Simulation summary

crystal & symmetry & method & remark & total magnetic moment per atom [μ_B/atom] & experiment \\
\hline
MgHf$_{2}$O$_{5}$ & C2/m & HSE06 hybrid DFT & - & 0.0 & - \\
chalcopyrite magnesium silicon arsenide & - & HSE06 hybrid DFT & - & 0.0 & - \\
Mg2BiI & I-42d & DFT (PBE) & - & 0.0 & - \\
perovskite yttrium manganite & - & r²SCAN+U & - & 0.8 & YMnO3 (hexagonal, P63cm): saturation moment per atom 0.04 μB (in a saturating field, average per Mn over oxygen-deficient strained film on Al2O3 with coexisting ferromagnetic and antiferromagnetic regions, SQUID magnetometry) \\
EuGe2-type strontium digermanide & - & r2SCAN meta-GGA & - & 0.0 & - \\
TaBe$_{2}$C$_{2}$ & P-3m1 & r2SCAN meta-GGA & - & 0.0 & - \\
Cs$_{2}$Hf$_{4}$O$_{9}$ & C2/m & r²SCANh & - & 0.0 & - \\
Cr5B3 & I4/mcm & r2SCAN meta-GGA & - & 0.0 & - \\
KPa(BO$_{3}$)$_{2}$ & R-3 & r²SCAN+rVV10 & - & 0.0 & - \\
GdOs4GeSi & Cmmm & r2SCAN meta-GGA & - & 0.0 & - \\
SrAl$_{2}$Se$_{4}$ & Ama2 & r²SCAN+rVV10 & - & 0.0 & - \\
KH2AsO4 & Fdd2 & r²SCAN+rVV10 & - & 0.0 & - \\
Sr$_{2}$AgFeO$_{5}$ & Ima2 & r²SCAN+U & - & 0.0 & - \\
WCoSi & Ama2 & r2SCAN meta-GGA & the magnetic order is undecided & 0.1 & - \\
Ir$_{6}$PtB$_{3}$ & R3m & r2SCAN meta-GGA & - & 0.0 & - \\
La$_{2}$ReRuSi$_{2}$ & P-4m2 & r2SCAN meta-GGA & - & 0.0 & - \\